Computed values

SrPt₂InSn [P2₁/m, monoclinic] by r2SCAN → states at Fermi level with spin-orbit coupling 0.41 per eV per atom
Pd₃Bi₂ [Ibam, orthorhombic] by r2SCAN → states at Fermi level with spin-orbit coupling 0.36 per eV per atom
La₄Pd₇Au [P1̄, triclinic] by r2SCAN → states at Fermi level with spin-orbit coupling 0.45 per eV per atom
Tl2Ra2Ca2Cu3O10 [Imm2] by r2SCAN → states at Fermi level with spin-orbit coupling 0.10 per eV per atom
Y2CoIr2 [Immm] by r2SCAN → states at Fermi level with spin-orbit coupling 0.64 per eV per atom, cohesive energy with spin-orbit coupling 5.78 eV/atom
SrIrIn6 [Pmma] by r2SCAN → states at Fermi level with spin-orbit coupling 0.26 per eV per atom
LaPt₄In₄ [P6₃/mmc, hexagonal] by r2SCAN → states at Fermi level with spin-orbit coupling 0.38 per eV per atom
Ca₈Au₂Sn [C2/m, monoclinic] by r2SCAN → states at Fermi level with spin-orbit coupling 0.50 per eV per atom
Sc₄GaBiO [Cmcm, orthorhombic] by r2SCAN → states at Fermi level with spin-orbit coupling 0.56 per eV per atom
SrLaIr₄Ge₄ [P4/mmm, tetragonal] by r2SCAN → states at Fermi level with spin-orbit coupling 0.40 per eV per atom
W₆Mn₆C [Fd3̄m, cubic] by r2SCAN → states at Fermi level with spin-orbit coupling 0.63 per eV per atom, cohesive energy with spin-orbit coupling 5.52 eV/atom
YAg2Au4Al [R-3m] by r2SCAN → states at Fermi level with spin-orbit coupling 0.27 per eV per atom
Nb₈Co₂RhSb₄ [I4̄2m, tetragonal] by r2SCAN → states at Fermi level with spin-orbit coupling 0.71 per eV per atom
NiAg₂Au₈ [C2/m, monoclinic] by r2SCAN → states at Fermi level with spin-orbit coupling 0.38 per eV per atom
Mg5Au3Zn [P63/mcm] by r2SCAN → states at Fermi level with spin-orbit coupling 0.30 per eV per atom
AcCuPu2N4 [Cmcm] by r2SCAN → states at Fermi level with spin-orbit coupling 0.14 per eV per atom
Cs₂LaNp₃O₁₂ [R3̄m, rhombohedral] by r2SCAN → states at Fermi level with spin-orbit coupling 0.79 per eV per atom
Ta7Fe6B8 [P6/m] by r2SCAN → states at Fermi level with spin-orbit coupling 0.25 per eV per atom, cohesive energy with spin-orbit coupling 6.77 eV/atom
SrHfTaIr₂ [I4̄m2, tetragonal] by r2SCAN → states at Fermi level with spin-orbit coupling 0.58 per eV per atom
BaCa2Au6 [Immm] by r2SCAN → states at Fermi level with spin-orbit coupling 0.26 per eV per atom
ordered Zr₂.₅Ti₂.₅Sn₃ [Amm2, orthorhombic] by r2SCAN → states at Fermi level with spin-orbit coupling 0.60 per eV per atom
Sr₂CoHfO₆ [P4/mmm, tetragonal] by r2SCAN+U → states at Fermi level with spin-orbit coupling 0.08 per eV per atom
NaAgTe₂Se₄ [I4̄2m, tetragonal] by r2SCAN+rVV10 → states at Fermi level with spin-orbit coupling 0.25 per eV per atom
KAm2Br6 [P-31m] by r2SCAN+rVV10 → states at Fermi level with spin-orbit coupling 1.53 per eV per atom
Ta₄NiAs [I422, tetragonal] by r2SCAN → states at Fermi level with spin-orbit coupling 0.54 per eV per atom
Ag3Sb [Pmmn] by r2SCAN → states at Fermi level with spin-orbit coupling 0.20 per eV per atom
Hf2VS4 [C2/m] by r2SCAN → states at Fermi level with spin-orbit coupling 0.33 per eV per atom, cohesive energy with spin-orbit coupling 5.67 eV/atom
SrAuIn₅ [P4/mmm, tetragonal] by r2SCAN → states at Fermi level with spin-orbit coupling 0.42 per eV per atom
BaNi₂SbAs [P4/nmm, tetragonal] by r2SCAN → states at Fermi level with spin-orbit coupling 0.67 per eV per atom
ordered VTe₁.₅Se₀.₅ [C2/m, monoclinic] by r2SCAN+rVV10 → states at Fermi level with spin-orbit coupling 0.47 per eV per atom
Cu₂AgAu₂Ga₂ [C2/m, monoclinic] by r2SCAN → states at Fermi level with spin-orbit coupling 0.25 per eV per atom
Sr₂PtGa₄Ge₃ [P4̄m2, tetragonal] by r2SCAN → states at Fermi level with spin-orbit coupling 0.26 per eV per atom